Computed values

Compound  System  Theory  Remark  Arrhenius E_a for molecular desorption at 250 °C [eV]  Base-10 logarithm of the Arrhenius A factor for non-dissociative desorption in s⁻¹ at 250 °C  Common logarithm of k_des in s⁻¹ for the molecularly adsorbed species leaving intact at 150 °C  Common logarithm of k_des in s⁻¹ for the molecularly adsorbed species leaving intact at 250 °C  Common logarithm of k_des in s⁻¹ for the molecularly adsorbed species leaving intact at 350 °C
amorphous SiO2 with 4.1 OH per 100 Å² of surface  HfCl4 adsorbed on a full inhibitor layer of HCOOH (bound by HCOOH + OH* → CHO2* + H2O; 4.1 per nm²), 1.45 nm² cell  transition-state theory on r²SCAN+rVV10  not checked against measurements; one patch of a glass that a learned potential made; the slab has a lower form; with estimated vibrations  1.30  18.0  2.5  5.5  7.5